Calculated properties

formula  space group  functional  remark  net magnetic moment [μB per atom]
Si2O3I2  P321  r²SCAN+rVV10  -  0.00
HfMoO5  Pnma, orthorhombic  DFT (r2SCAN)  -  0.00
ordered BaSn0.5Ge0.5O3  P63/mmc, hexagonal  DFT (r2SCAN)  -  0.00
PtVSbS6  P312  r²SCAN+rVV10  the magnetic order is undecided  0.00